DFT results

According to r2SCAN, I in an interstitial position (I<sub>i</sub>) in Ta<sub>3</sub>SiC<sub>2</sub> (No. 194) (remark: with one Si atom pushed out of its site) has an effective volume of one added iodine atom of 20.4 Å³.